Simulation summary

Cd<sub>3</sub>ZnSTe<sub>3</sub> (No. 160), under biaxial strain of -1.5% in the (11-20) plane by r2SCAN meta-GGA (remark: without LO-TO splitting) => highest optical phonon frequency at Γ 275 cm-1
Nb2TaMo (C2/m), on the lattice of Nb2WMo by GGA-PBEsol => computed E<sub>gap</sub> 0.00 eV
Zn<sub>2</sub>InGa (No. 123) by rVV10 (remark: doubtful: it relaxed to a cell whose proportions differ from the given one's by over 8%) => average volume per atom 20.2 A^3/atom
CuAuAgIn (No. 119), fixed PdAuAgIn cell by HSE06 hybrid DFT => mean density of states in a window of roughly ±0.2 eV centred on E<sub>F</sub> 0.236 states/eV per atom, Fermi velocity averaged over the Fermi surface 15.31 10⁵ m/s